Q: What does transition-state theory on rev-vdW-DF2//r2SCAN+rVV10 give for the reaction [C5H14NSi]* + Ru(tmm)(CO)3 → [C5H14NSi]Ru(tmm)(CO)2* + CO (Ru(tmm)(CO)3 = tricarbonyl(trimethylenemethane)ruthenium) at a full inhibitor layer of (dimethylamino)trimethylsilane (bound by SiMe3(NMe2) → SiC5H14N* + H*; 2.7 per nm²), less one molecule per cell, on bare CoSi₂(111) slab with a Si-Co-Si top trilayer (1.10 nm² supercell, gas pressure 10 Pa) (remark: not checked against measurements; from a constrained structure, not a true saddle; with estimated vibrations)?
A: The log10 of the rate constant of the reaction from the adsorbed state in s⁻¹ (250 °C) is -16.9.

Q: What does transition-state theory on r2SCAN+rVV10 give for the reaction HfCl4 → HfCl3* + Cl* at a full inhibitor layer of phenol (bound by phenol → C6H5O* + ½ H2; 2.7 per nm²), less one molecule per cell, on W (110), bare (1.48 nm² supercell, gas pressure 10 Pa) (remark: not checked against measurements; the product can fall back, so it assumes a further step that takes 1 s; with estimated vibrations)?
A: The log10 of the net rate per site in s⁻¹, ignoring competing reactions (150 °C) is -5.5, the log10 of the net rate per site in s⁻¹, ignoring competing reactions (250 °C) is -4.3 and the log10 of the net rate per site in s⁻¹, ignoring competing reactions (350 °C) is -3.6.

Task: estimate the r2SCAN+rVV10 result for the reaction Mo(NtBu)2(NMe2)* + H2 → MoH(NtBu)(NHtBu)(NMe2)* on amorphous WO3 with 4.1 OH per nm² (a model of tungsten's native oxide), carrying the product of O-H* + Mo(NtBu)2(NMe2)2 → O-Mo(NtBu)2(NMe2)* + HNMe2 (1.46 nm² supercell) (remark: one patch of a glass that a learned potential made; the precursor's own reaction is doubtful).
Answer: Bader charge of the reacting Mo atom at the transition state 2.28 e and Bader charge of the reacting N atom at the transition state -1.15 e

Task: estimate the transition-state theory on r2SCAN+rVV10 result for the reaction HfCl4 → HfCl3* + Cl* at a full inhibitor layer of 1-hexene (bound by BuCHCH2 → C6H11* + ½ H2; 4.4 per nm²), less one molecule per cell, on Ru (0001), bare (1.57 nm² supercell, gas pressure 10 Pa) (remark: not checked against measurements; from a constrained structure, not a true saddle; the inhibitors move aside, over an unknown barrier; the product can fall back, so it assumes a further step that takes 1 s; the top may be a constrained point on the way into the layer; with estimated vibrations).
Answer: log10 of the net rate per site in s⁻¹, ignoring competing reactions (150 °C) 1.4, log10 of the net rate per site in s⁻¹, ignoring competing reactions (250 °C) -0.8 and log10 of the net rate per site in s⁻¹, ignoring competing reactions (350 °C) -2.8

Q: What does transition-state theory on r2SCAN+rVV10 (no better than guessing on published processes) give for the initial uptake of tricarbonyl(trimethylenemethane)ruthenium with no inhibitor on Si(110) with one H on each top Si atom versus amorphous SiO₂ with 4.1 OH per nm² (precursor supplied at 10 Pa) (remark: this method missed its lab check on sticking probabilities; first steps on ideal surfaces, not a film's selectivity; one patch of a glass that a learned potential made; the reference surface relaxed to a lower form; the slab has a lower form; this approach missed its lab check on selectivity)?
A: The log10 of the uptake rate on H-terminated Si(110) over that on SiO2 (150 °C) is -12.4.

Task: estimate the HSE06-D3(BJ)//r2SCAN+rVV10 result for the reaction O-H* + Hf(MeCp)2Me(OMe) → O-Hf(MeCp)2Me* + MeOH (Hf(MeCp)2Me(OMe) = methoxo(methyl)bis(methylcyclopentadienyl)hafnium) on amorphous Si₂N₂O functionalized with NH₂ at 1.7/nm², OH at 3.4/nm² and NH at 3.4/nm² (1.18 nm² supercell) (remark: r2SCAN+rVV10 missed its lab check on barriers; its edge-sharing tetrahedra may be unusually reactive; one patch of a glass that a learned potential made; the slab has a lower form).
Answer: activation barrier (from the adsorbed state) 0.68 eV and transition-state energy (relative to the separated reactants) -0.61 eV

Q: What does transition-state theory on rev-vdW-DF2//r2SCAN+rVV10 give for the reaction RuO4 → RuO3* + O* on Rh (111), bare (0.99 nm² supercell, gas pressure 10 Pa) (remark: this method missed its lab check on sticking probabilities; a higher saddle may lie on the way; a lower path may exist; its electronic state is in doubt; r2SCAN+rVV10's magnetism here may be an artefact)?
A: The log10 of the reverse rate constant in s⁻¹ (250 °C) is 4.6 and the log10 of the reaction probability per collision (250 °C) is 0.0.

Task: estimate the transition-state theory on optB88-vdW//r2SCAN+rVV10 result for the reaction [C4H9S]* + MoCl5 → Cl* + [C4H9S]MoCl4 at a full inhibitor layer of butanethiol (bound by BuSH → C4H9S* + ½ H2; 5.9 per nm²) on Cu (100), bare (1.01 nm² supercell, gas pressure 10 Pa) (remark: not checked against measurements; a lower path may exist; an inhibitor lifts off the surface, over an unknown barrier; each molecule is taken to wait as the bound ion; from a constrained structure, not a true saddle; includes a rearrangement of the surface; other bonds change too; the adsorbed precursor is ionized, so this holds only at about one per cell; the top may be a constrained point on the way into the layer; with estimated vibrations).
Answer: Arrhenius activation energy of the reaction from the adsorbed state (400 °C) 2.10 eV and log10 of the rate constant of the reaction from the adsorbed state in s⁻¹ (400 °C) -3.6

Q: What does transition-state theory on rev-vdW-DF2//r2SCAN+rVV10 give for MoCl5 adsorbed on OH-covered m-HfO₂(1̄11) (terminal hydroxyls: 2.3 nm⁻², bridging hydroxyls: 2.3 nm⁻²) (1.31 nm² supercell) (remark: not checked against measurements; includes a rearrangement of the surface)?
A: The Arrhenius activation energy of molecular desorption (250 °C) is 2.63 eV, the log10 of the rate constant of molecular desorption in s⁻¹ (150 °C) is -13.9, the log10 of the rate constant of molecular desorption in s⁻¹ (250 °C) is -7.9, the log10 of the rate constant of molecular desorption in s⁻¹ (350 °C) is -3.8 and the log10 of the rate constant of molecular desorption in s⁻¹ (450 °C) is -0.9.

Q: What does r2SCAN+rVV10 give for the reaction Ru(EtCp)2 → Ru(EtCp)* + EtCp* (Ru(EtCp)2 = bis(ethylcyclopentadienyl)ruthenium) on disordered RuO₂ adlayer on Ru(0001) with surface OH coverage of 3.8 per nm² (model of native RuOx on Ru) (1.57 nm² supercell) (remark: not checked against measurements; one patch of a glass that a learned potential made)?
A: The reaction energy (from the separated reactants to the adsorbed products) is 0.20 eV.

Q: What does transition-state theory on HSE06-D3(BJ)//r2SCAN+rVV10 give for tricarbonyl(2,3-dimethylbutadiene)ruthenium adsorbed on OH-terminated 4H-SiC(0001) (one OH per surface Si atom) (0.98 nm² supercell) (remark: not checked against measurements; on the hexagonally stacked one of this polytype's two terraces)?
A: The log10 of the rate constant of molecular desorption in s⁻¹ (150 °C) is 11.9.

Task: estimate the RPBE//r2SCAN+rVV10 result for the reaction Mo(PhEt)2 → C16H19Mo* + H* (by C-H scission; Mo(PhEt)2 = bis(ethylbenzene)molybdenum) on Co (0001), bare (1.47 nm² supercell) (remark: r2SCAN+rVV10 missed its lab check on barriers; a higher saddle may lie on the way; a lower path may exist; the adsorbed molecule has a nearly broken bond).
Answer: activation barrier (from the adsorbed state) 0.31 eV